| crystal | space group | system | method | remark | result |
|---|---|---|---|---|---|
| amorphous multicomponent oxide with In, Ga and Zn cations in a mole ratio of 2:1:2 | - | O atom (bonded to 3 In and 1 Ga; 2.82 Å from the defect) at interstitial H (charge -1; as a hydroxyl; nearest metals In at 2.6 Å, In at 2.6 Å, Zn at 2.8 Å, In at 2.9 Å and Zn at 3.1 Å) | r²SCAN | such values missed their lab check; a learned potential made the glass; it may ionize in a larger cell; metals trap two of the electrons, and in HSE06 such forms are almost never as stable as charge +1 | ¹⁷O quadrupole coupling constant (C_Q) -2.71 MHz; asymmetry parameter η of the electric field gradient tensor 0.76 |
| NH2/H-terminated GaN(10-10) (one NH2 per surface Ga, one H per surface N) | - | etch step *Ga + *NH2 + HF(g) + H2O(g) → *Ga-F + H2O(g) + NH3(g) (HF turning NH2 into NH3, with H2O as the proton's relay), lateral cell size: 0.99 nm² | HSE06-D3(BJ)//r²SCAN+rVV10 | not checked against measurements; a better way to the gas may need less | energy change on desorption of both gaseous product molecules 0.47 eV |
| polar orthorhombic (Pca21) Hf0.25Zr0.75O2 with La on 6.25% of the cation sites and compensating vacancies on 1.56% of the O sites | - | fully relaxed, one Zr23Hf7La2O63 SQS, uniform shift-across (SA) switching path through Pbcm, O passing through the cation planes | LDA | the same calculation in r2SCAN+rVV10 missed its lab check; real films switch at far lower fields | forward intrinsic coercive field (maximum-slope estimate from the switching path) 16.8 MV/cm; backward-switching intrinsic E_c, from the steepest gradient of the energy–polarization path 15.7 MV/cm |
| gas-phase dissociative electron attachment e⁻ + AsH2(hmds) → AsH2⁻ + hmds | - | hmds: bis(trimethylsilyl)amido | PBE0-D3(BJ)//ωB97X-D3(BJ) | not checked against measurements | thermodynamic threshold (T = 0 K) 1.67 eV |
| zinc-blende GaP | - | Zn–Cd complex (Zn(Ga)–Cd(Ga)), charge -1, spin 1/2, about Cs symmetry, nucleus: Ga with 4 P at 2.31 to 2.37 Å, 2.31 Å from the atom with the most spin, mean of 2 alike | r²SCAN on HSE06 geometries | the isotropic part lacks core polarization; in a test radical the isotropic part was over 25% off the all-electron value | isotropic hyperfine parameter a(⁶⁹Ga) -35.2 MHz; Ga-69 dipolar hyperfine constant A_dip (A∥ = A_iso + 2A_dip) -1.20 MHz |
| CH3CH(CH3)OH* → CH3CH(CH3)O* + H* on ethylbenzene-precovered Ru(0001) (1.3 molecules/nm²) | - | 1.59 nm² cell, PhEt: ethylbenzene | harmonic transition-state theory on RPBE//rev-vdW-DF2 | may be too fast, as any rise to the separated fragments isn't counted; the reactant is unbound in this method, so this means little | log10 of the forward rate constant in s⁻¹ at 200 °C 7.4; log10 of the forward rate constant in s⁻¹ at 300 °C 8.3; log10 of the forward rate constant in s⁻¹ at 400 °C 9.0 |
| rutile GeO2 | P42/mnm | Ni on Ge's site, charge -1, spin 1/2, about D2h symmetry, nucleus: Ge with 6 O at 1.81 to 1.92 Å, 3.43 Å from the atom with the most spin, mean of 4 alike | PBEsol on HSE06 geometries | the isotropic part lacks core polarization | a_iso(⁷³Ge) -9.40 MHz; ⁷³Ge anisotropic hf coupling A_aniso (A∥ = A_iso + 2A_aniso) -0.33 MHz |
| hexagonal La2O3 | P-3m1 | substitutional Hf impurity at the La site, total magnetic moment 1 μB for q = 0 and 0 μB for q = -1, metastable configuration at q = 0 | HISS | one charge is never the lowest (negative U) | mass-weighted atomic displacement between the relaxed 0 and -1 charge states 2.53 amu^½ Å; maximum atomic displacement between charge states 0 and -1 0.09 Å |
| Si(100)-(2×1), with one H on each dimer atom | - | reaction Si-H* + Fe(iPr-amd)2 → Si-Fe(iPr-amd)* + HiPr-amd (ligand exchange on a hydrogen-ended surface; iPr-amd = N,N'-diisopropylacetamidinato), 1.18 nm² cell | transition-state theory on HSE06-D3(BJ)//r²SCAN+rVV10 | not checked against measurements; crowded by its periodic images; the products lie above the transition state | log10 k_ads→TS (k in s⁻¹) at 100 °C 3.4; log10 k_ads→TS (k in s⁻¹) at 200 °C 5.4; log10 k_ads→TS (k in s⁻¹) at 300 °C 6.6; log10 k_ads→TS (k in s⁻¹) at 400 °C 7.5 |
| monoclinic HfO2 | P2_1/c | vacancy–Ca complex (V(O)–Ca(Hf)), O site surrounded by 3 Hf atoms averaging 2.08 Å away, m_tot(q = -1) = 1 μB, m_tot(q = -2) = 0 μB, q = -2 not in its ground-state configuration | HISS | this method missed its lab check | transition level ε(-1/-2) measured from the VBM 5.65 eV; transition level ε(-1/-2) measured down from the CBM 0.92 eV |
| amorphous In-Ga-Zn oxide (In:Ga:Zn = 1:2:1) | - | O atom (neighbours In at 2.11 Å (which has 5 O), Zn at 2.13 Å (5 O), In at 2.16 Å (5 O), In at 2.23 Å (6 O); 3.18 Å from the defect) at an O vacancy holding one H (charge 0; as H on metal; the missing O was bonded to 1 In, 2 Ga and 1 Zn; nearest metals Ga at 1.8 Å, In at 1.9 Å, Zn at 2.6 Å, Ga at 2.6 Å and In at 3.6 Å) | HSE06 on r²SCAN geometries | a learned potential made the glass; this form is never the stable one in HSE06 | s-orbital spin population in the atom's PAW sphere 0.003 electrons; p-orbital spin population in the atom's PAW sphere 0.049 electrons |
| wurtzite ZnO | P6_3mc | Zn–Ag complex (Zn(i)–Ag(Zn)), most stable geometry for each charge state | r²SCAN | not checked against measurements | lowest of the three principal elastic dipole components, charge +1, Fermi level pinned to the VBM (positive = lattice dilation) 16.9 eV; middle eigenvalue of the elastic dipole tensor, charge state +1, E_F at the valence band maximum (positive for lattice expansion) 17.3 eV; elastic dipole tensor, max. principal value (q = +1, E_F at VBM, > 0 for expansion) 19.1 eV |